First-principles data

We ran r2SCAN on scheelite-type Mo2YLiO8 (No. 82) and found that its theoretical Eg (direct) is 3.56 eV.
We ran r2SCAN on orthorhombic AgPtPdSc (No. 47) and found that its reflectance at a wavelength of 450 nm is 63 %, its reflectance at a wavelength of 550 nm is 62 %, its reflectance at a wavelength of 633 nm is 61 % and its reflectance at a wavelength of 650 nm is 61 %.
We ran r2SCAN on tetragonal AlZnCuPd (No. 99) and found that its real part of the dielectric constant at a wavelength of 633 nm is -15 and its dielectric loss factor ε″ at 633 nm wavelength is 7.6.
We ran r2SCAN+rVV10 on NaTl2InBr4 (P2/m) and found that its energy above the hull (EAH) is 53 meV atom⁻¹, its cohesive energy is 2.86 eV per atom, its density is 5.40 g/cm^3 and its SOC-corrected formation energy is -1.014 eV per atom.